| Compound | Case | Functional | Remark | Result |
|---|---|---|---|---|
| the reaction Si(CH3)(OC(CH3)(CHC(CH3)(O)))* → SiOC(CH3)(CHC(CH3)(O))* + CH3* on Co(0001) | - | RPBE//rev-vdW-DF2 | not checked against measurements | ΔE_rxn (species adsorbed separately) 0.63 eV |
| N vacancy close to the Si₃N₄/GaN interface for the two polar orientations of GaN | a-Si₃N₄/GaN(0001) Ga-face, interface 1, 5.1 Å into the a-Si₃N₄, site bonded to 3 Si | DFT-HSE06 | one site in one model; includes a wider rearrangement of the stack; this method missed its lab check; includes rebonding | vertical charge transition level above the GaN VBM (charge +1 → 0) 3.75 eV; reorganization energy in the final charge state, q = +1 → 0 1.29 eV; vertical charge transition level above the GaN VBM (charge 0 → +1) 0.94 eV; reorganization energy in the final charge state, q = 0 → +1 1.52 eV; mass-weighted displacement ΔQ between charge states +1 and 0 6.3 amu^½ Å |
| unsupported c-HfO₂(111) film (P4̄3m, 5 cation layers) | 2 O replaced by NH on each surface per 44 Å² cell | r²SCAN+rVV10 | not checked against measurements; the film left that phase as it relaxed, and what it became depends on the search | slab excess energy over the bulk crystal and isolated NH₃ and H₂O at 0 K, divided by the combined area of both faces 2.123 J/m²; formation energy relative to bulk monoclinic P21/c and gas-phase NH₃ and H₂O at 0 K 740.6 meV per cation |
| HF₂⁻-induced splitting of the Si–Si linkage in SiH₂(SiH₃)-SiH₃ (a molecular model of silicon) in water with NH₄⁺ present | 3 more waters included explicitly, 1 mol dm⁻³ etchant with its components already associated, proceeds associatively | ωB97M-V/SMD//B3LYP-D4 | this method missed its lab check | electronic energy ΔE of the prereaction complex referenced to the free reactants -22.6 kJ mol⁻¹; electronic energy of TS1 (Si–F bond formation and 2 H transfers) relative to the separated reactants 24.0 kJ mol⁻¹; ΔEel(separated reactants → intermediate adduct) 16.6 kJ mol⁻¹; electronic energy of the second transition state relative to the separated reactants (Si-Si breaks and H transfer) 51.8 kJ/mol; E_elec(PC) rel. to isolated reactants -113.9 kJ mol⁻¹ |